{"formula": "Ta2Ru2CN3", "sg": "Pmm2", "xc": "MACE-MPA-0 (machine-learned potential)", "formation energy [eV per atom]": -0.30}